First-principles data

Calculations on antiperovskite Ca3SnO (space group Pm-3m) (+0.75% biaxial strain in the (110) plane) with GW (G0W0@r²SCAN) yield a calculated direct band gap of 0.780 eV. Calculations on Mn4Pt2CuAg (space group C222) (+3% biaxial strain in the (001) plane, other dimensions held) with PBEsol+DMFT yield a max. long-lived d moment (PM state) of 3.823 Bohr magnetons and a largest instantaneous d-electron local moment of 3.931 Bohr magnetons.